Formula  Space group  Case  Functional  Result  measured
CuMgHgInS4  No. 82  interstitial hydrogen (H_i)  r²SCAN, against HSE06's band edges  defect formation energy of interstitial hydrogen in the +1 charge state for E_F at the top of the valence band 0.33 eV  -
LiMg7V15PO32  No. 1  -  r²SCAN+U  maximum local magnetic moment 1.85 μB; μ_0M 0.06 T; min(E_non-FM) − E_FM -28 meV per magnetic atom  -
Se4S  No. 154  -  G0W0 with spin-orbit coupling  calculated bandgap 2.40 eV  -
Fe8Co2Ge  No. 12  interstitial hydrogen (H_i)  r2SCAN  E_bind (single H interstitial) -0.34 eV; lattice volume expansion due to a single hydrogen interstitial 3.1 Å³; change in total magnetic moment of the cell on adding one H atom 0.13 μB; loss of net moment upon insertion of a single hydrogen atom -0.13 μB  -
TlNi2GeO3(AsO4)  No. 148  -  r²SCAN+U+rVV10  bulk modulus B 86 GPa  -
Ag5F  P-3m1  -  r2SCAN  G 26 GPa; elastic modulus 73 GPa  -
KNaCuNbOTe3  P21/c  -  r2SCAN  density ρ 3.98 g/cm³; decomposition energy (negative if stable) 79 meV atom⁻¹; cohesive energy 3.82 eV per atom  -
CeNi4Si  No. 65  -  r2SCAN  net magnetization 0.00 μ_B/atom  -
Cs2AgBiSe3  P213  interstitial H  r²SCAN+rVV10, against HSE06's band edges  E_C − E_D 0.62 eV; defect acceptor level above the valence band edge 1.50 eV; distance of the deepest charge transition level from the closer band edge 0.62 eV  -
PbMn15S16  No. 166  -  HSE06  calculated bandgap 2.03 eV  -
Tl2Sc6Sb3Te6  P-31m  (0001) surface  r2SCAN  work function 3.93 eV  -
Sc3Ti4WN8  No. 139  -  r2SCAN  mean atomic volume 10.1 Å³/atom  -
Y2CoOs3Si4  No. 115  neutral yttrium-site vacancy (VY)  r2SCAN  vacancy-induced Δμ_tot 0.00 μB  -
LiRuGaSn  No. 216  -  r2SCAN  mean atomic volume 15.4 Å³/atom  -
K2NaInSb2  Ibam  -  r²SCAN+rVV10  density ρ 3.77 g/cm³; decomposition energy (negative if stable) 16 meV atom⁻¹; cohesive energy 2.47 eV per atom  K2NaInSb2 (phase not stated): density = 3.784 g/cm³ (calculated from X-ray cell)
TlSeIO7  No. 2  -  a learned potential, on a structure that the potential relaxed and DFT didn't  V_MLIP (MLIP-relaxed geometry, not DFT-relaxed) 15.04 Å³/atom; MLFF formation energy E_form of the MLFF-optimised structure without DFT re-optimisation -0.598 eV per atom; energy relative to competing phases from a machine-learning potential, on a geometry optimized with the potential but not with DFT 14 meV atom⁻¹  -
Zn15PtTe16  No. 121  -  r²SCAN+rVV10  density ρ 5.98 g/cm³; decomposition energy (negative if stable) 62 meV atom⁻¹; cohesive energy 2.70 eV per atom  -
Gd12Mg3Al10Si6O48  No. 1  -  r2SCAN  bulk modulus B 160 GPa  -
KGdI4  No. 10  -  HSE06  maximum local magnetic moment 7.02 μB; μ_0M 0.00 T; min(E_non-FM) − E_FM 0.0 meV per magnetic atom  -
TiMnSi  Pnma  -  r2SCAN  bulk modulus B 130 GPa  -
NaDyCu6O8  No. 200  -  r²SCANh  density ρ 6.87 g/cm³  -
Hf10C6As5  P63/mmc  -  r2SCAN  heat of formation -1.00 eV per atom  -
Ag2ZnF4  No. 55  -  PBEsol  G 19 GPa; elastic modulus 52 GPa  -
NaLiAl3SbTe4  No. 1  -  r²SCAN+rVV10  net magnetization 0.00 μ_B/atom  -
Zn2I3F  No. 36  (010) slab  r2SCAN  E_surf 0.01 J/m2  -
CsNdS2  No. 166  -  r²SCAN+rVV10  density ρ 4.59 g/cm³; decomposition energy (negative if stable) -142 meV atom⁻¹  -
BaCa23Zr4O32  No. 65  -  r²SCAN0  calculated bandgap 6.59 eV  -
Fe3Co7  No. 166  -  r2SCAN  net magnetization 2.20 μ_B/atom  -
Li3I2Br  No. 36  -  HSE06  calculated E_g^dir 5.53 eV  -
Cu6Ga2Al  P-62m  (10-11) surface  PBEsol  E_surf 1.23 J/m2  -
Ac2AsSe  No. 123  -  r2SCAN  heat of formation -2.01 eV per atom  -
RbCuTe  No. 129  -  HSE06  calculated bandgap 1.55 eV  -